According to PBE+D3(BJ), monoclinic titanium vanadium sulfide Ti3VS8 in No. 10 has a calculated band-gap energy of 0.00 eV. At the LDA level, rock-salt BaTe in No. 225 shows a calculated band-gap energy of 1.77 eV. According to r2SCAN, cubic barium calcium titanium oxide BaCaTi2O6 in No. 225 has a calculated band-gap energy of 2.24 eV. According to PBEsol, Ru5Rh in P-3m1 has a calculated band-gap energy of 0.00 eV.